1. Cs3Sb7 [R-3]: HSE06 calculated bandgap energy 1.42 eV
2. RbLuCdF6 [P-6]: HSE06 calculated bandgap energy 7.14 eV
3. TlV5S8 [C2/m]: PBEsol calculated bandgap energy 0.00 eV
4. ordered Hg0.5Zn0.5Po [I-42d]: HSE06 calculated bandgap energy 0.00 eV